r²SCAN gives hexagonal iridium boride IrB3 (space group P6_3/mmc) a T_lum (film thickness 10 nm) of 49 %.

r²SCAN predicts that orthorhombic platinum telluride PtTe (space group Cmcm) has a T_lum (film thickness 10 nm) of 31 %.

r²SCAN gives rhombohedral intermetallic SrPdPtIn (space group R3m) a T_lum (film thickness 10 nm) of 43 %.

r²SCAN predicts that rhombohedral scandium molybdenum nitride ScMoN2 (space group R-3m) has a T_lum (film thickness 10 nm) of 35 %.

r²SCAN gives tetragonal barium silver arsenide BaAg2As2 (space group I4/mmm) a T_lum (film thickness 10 nm) of 34 %.

r²SCAN predicts that BaAgSi (space group Immm) has a T_lum (film thickness 10 nm) of 42 %.

r²SCAN predicts that hexagonal magnesium iridium germanide Mg2IrGe (space group P6_3/mmc) has a T_lum (film thickness 10 nm) of 30 %.

r²SCAN gives hexagonal calcium silver silicide CaAgSi (space group P-6m2) a T_lum (film thickness 10 nm) of 26 %.